First-principles data

Pt3Cd3Al2 (space group Pmm2)
functional: PBEsol
formation energy from the elements: -0.32 eV atom⁻¹